According to GFN1-xTB (tight binding), Ga4Al3As7 (C2) (C2 order with 48% unlike pairs) has an energy relative to the C2 order with 62% unlike pairs of 5.622 meV/atom.